Computed values

ωB97M-V//PBE0-D3(BJ) run on the gas-phase reaction Hf(N(CH3)2)4 → HfH(N(CH3)2)3 + CH3NCH2 (remark: this method missed its lab check on main-group barriers; the saddle lies below the separated products) finished: activation enthalpy ΔH‡ at 298 K, one step = 167.1 kJ/mol
ωB97M-V//ωB97X-D3(BJ) (ωB97X-V for some structures) run on the gas-phase protolysis WF6 + HCOOH → W(HCOO)F5 + HF (remark: this method missed its lab check on activation energies) finished: enthalpy of activation at 298 K (singlet pathway, from separated reactants) = 58.4 kJ/mol
ωB97M-V//PBE0-D3(BJ) run on gas-phase reaction PtMe2(cod) + H2O → PtMe(OH)(cod) + CH4, cod: 1,5-cyclooctadiene (remark: not checked against measurements; the barrier from the reactants' complex may be much higher) finished: one-step barrier height in enthalpy at 298 K with respect to the free reactants = 131.0 kJ/mol, apparent Gibbs free energy barrier of the single step at 298 K and 1 bar, relative to infinitely separated reactants = 177 kJ/mol, apparent Gibbs free energy barrier of the single step at 500 K and 1 bar, relative to infinitely separated reactants = 209 kJ/mol, apparent Gibbs free energy barrier of the single step at 700 K and 1 bar, relative to infinitely separated reactants = 241 kJ/mol
ωB97M(2)//PBE0-D3(BJ) run on the gas-phase reaction GaI3 + H2O → GaI2(OH) + HI (remark: not checked against measurements; the saddle lies below the separated products; the barrier from the reactants' complex may be much higher) finished: one-step barrier height in enthalpy at 298 K with respect to the free reactants = 56.9 kJ/mol
CCSD(T)//PBE0-D3(BJ) run on gas-phase reaction Al(CH3CH(CH2)CH3)2(CH2CHCH2) → AlH(CH3CH(CH2)CH3)(CH2CHCH2) + CH3C(CH2)CH3 (remark: the same calculation in ωB97M-V missed its lab check on main-group barriers; a bond opens before this saddle, over an unknown barrier) finished: activation enthalpy ΔH‡ at 298 K, one step = 111.2 kJ/mol
r2SCAN-D4//ωB97X-D3(BJ) run on gas-phase reaction HfCpCl3 + Si(OH)(NH2)3 → Hf(OSi(NH2)3)CpCl2 + HCl, second reactant: a molecular model of a silanol on nitride; surface modeled: silicon nitride (remark: not checked against measurements; the saddle lies below the separated products; another of the model's groups binds in the highest saddle, which may lie too low) finished: enthalpy of activation at 298 K (singlet pathway, from separated reactants) = -34.8 kJ/mol
r2SCAN-D4//PBE0-D3(BJ) run on gas-phase reaction AlH2Cl → AlCl + H2 (remark: the same calculation in ωB97M-V missed its lab check on main-group barriers; the program warned about an electronic state) finished: activation enthalpy ΔH‡ at 298 K, one step = 296.3 kJ/mol
r2SCAN-D4//PBE0-D3(BJ) run on gas-phase reaction TiCp2Me2 + H2O → TiCp2Me(OH) + CH4 (remark: not checked against measurements; the barrier from the reactants' complex may be much higher) finished: one-step barrier height in enthalpy at 298 K with respect to the free reactants = 63.5 kJ/mol
ωB97M(2)//PBE0-D3(BJ) run on the gas-phase reaction AlH2(Me-amd) → AlH(CH3NC(CH2)NCH3) + H2, Me-amd: N,N'-dimethylacetamidinate (remark: the same calculation in ωB97M-V missed its lab check on main-group barriers) finished: activation enthalpy ΔH‡ at 298 K, one step = 215.7 kJ/mol
ωB97M-V//PBE0-D3(BJ) run on gas-phase reaction La(NEtMe)3 → LaH(NEtMe)2 + MeN=CHMe (remark: not checked against measurements; the saddle lies below the separated products) finished: ΔH‡_298K for a single step = 85.7 kJ/mol, activation Gibbs energy ΔG‡ at 298 K and 1 bar for a single step = 87 kJ/mol, activation Gibbs energy ΔG‡ at 500 K and 1 bar for a single step = 88 kJ/mol, activation Gibbs energy ΔG‡ at 700 K and 1 bar for a single step = 88 kJ/mol
r2SCAN-D4//PBE0-D3(BJ) run on gas-phase reaction Mo(OEt)5 → MoH(OEt)4 + MeCHO (remark: not checked against measurements; the saddle lies below the separated products) finished: ΔH‡_298K for a single step = 172.5 kJ/mol
r2SCAN-D4//PBE0-D3(BJ) run on gas-phase reaction WEt6 + H2O → WEt5(OH) + C2H6 (remark: not checked against measurements; the barrier from the reactants' complex may be much higher) finished: one-step barrier height in enthalpy at 298 K with respect to the free reactants = 39.7 kJ/mol
PBE0-D3(BJ) run on gas-phase reaction NbMe5 + H2O → NbMe4(OH) + CH4 (remark: not checked against measurements; the barrier from the reactants' complex may be much higher) finished: one-step barrier height in enthalpy at 298 K with respect to the free reactants = 12.7 kJ/mol, single-step activation entropy from isolated reactants at T = 298 K, p = 1 bar = -167 J/(mol K)
r2SCAN-D4//ωB97X-D3(BJ) run on the gas-phase reaction HfCp2Cl2 + HOSiH2OSiH2OH → Hf(OSiH2OSiH2OH)Cp2Cl + HCl, path: proton relay through the neighboring OH; second reactant: a molecular model of a pair of neighbouring silanols; surface modeled: silica (remark: not checked against measurements; the direct proton transfer may be lower) finished: enthalpy of activation at 298 K (singlet pathway, from separated reactants) = 2.4 kJ/mol
ωB97M(2)//PBE0-D3(BJ) run on gas-phase reaction MoEt4 → MoHEt3 + C2H4 (remark: not checked against measurements; the saddle lies below the separated products) finished: ΔH‡_298K for a single step = 121.1 kJ/mol
PBE0-D3(BJ)//ωB97X-D3(BJ) run on gas-phase proton-transfer reaction MoBr₄ + HI → MoBr₃I + HBr (remark: the same calculation in ωB97M-V missed its lab check on activation energies) finished: activation enthalpy ΔH‡ at 298 K for the triplet pathway from isolated reactants = 42.2 kJ/mol
PW6B95-D3(BJ)//ωB97X-D3(BJ) run on gas-phase reaction Hf(CH3)2Cp2 + cyclo[NHSiH2NHSiH2] → Hf(cyclo[NSiH2NHSiH2])(CH3)2Cp + CpH, second reactant: a molecular model of a silazane ring of two Si; surface modeled: silicon nitride (remark: not checked against measurements; a structure keeps a stray imaginary mode) finished: enthalpy of activation at 298 K (singlet pathway, from separated reactants) = 123.0 kJ/mol
r2SCAN-D4//PBE0-D3(BJ) run on gas-phase reaction Ti(NHtBu)4 → Ti(NH2)(NHtBu)3 + Me2C=CH2 (remark: not checked against measurements) finished: ΔH‡_298K for a single step = 249.8 kJ/mol
ωB97M-V//PBE0-D3(BJ) run on gas-phase reaction Nb(OiPr)5 → Nb(OH)(OiPr)4 + propene (remark: not checked against measurements) finished: ΔH‡_298K for a single step = 222.3 kJ/mol, activation Gibbs energy ΔG‡ at 298 K and 1 bar for a single step = 223 kJ/mol, activation Gibbs energy ΔG‡ at 500 K and 1 bar for a single step = 224 kJ/mol, activation Gibbs energy ΔG‡ at 700 K and 1 bar for a single step = 224 kJ/mol
PW6B95-D3(BJ)//ωB97X-D3(BJ) run on gas-phase reaction WF6 + SiH3OH → W(OSiH3)F5 + HF, second reactant: a molecular model of a lone silanol, in its smallest model; surface modeled: silica (remark: not checked against measurements) finished: enthalpy of activation at 298 K (singlet pathway, from separated reactants) = 53.6 kJ/mol
PW6B95-D3(BJ)//ωB97X-D3(BJ) run on gas-phase silylation MoH2Cp2 + SiH4 → MoH2(SiH3)Cp + CpH (remark: not checked against measurements; the saddle lies below the separated products; part of the path wasn't followed, so the barrier may be higher) finished: enthalpy of activation at 298 K (singlet pathway, from separated reactants) = 170.0 kJ/mol
CCSD(T)//PBE0-D3(BJ) run on the gas-phase reaction TaCl4(NHiPr) → TaHCl4 + HN=CMe2 (remark: not checked against measurements; the saddle lies below the separated products) finished: ΔH‡_298K for a single step = 158.0 kJ/mol
PBE0-D3(BJ)//ωB97X-D3(BJ) run on gas-phase reaction Ru(C2H5)Cp(CO) + Si(OH)(NH2)3 → RuH(OSi(NH2)3)(C2H5)Cp(CO), second reactant: a molecular model of a silanol on nitride; surface modeled: silicon nitride (remark: not checked against measurements) finished: enthalpy of activation at 298 K (singlet pathway, from separated reactants) = 83.2 kJ/mol
r2SCAN-D4//PBE0-D3(BJ) run on the gas-phase reaction Al(N(CH3)2)2I → AlH(N(CH3)2)I + CH3NCH2 (remark: the same calculation in ωB97M-V missed its lab check on main-group barriers; the saddle lies below the separated products) finished: activation enthalpy ΔH‡ at 298 K, one step = 157.4 kJ/mol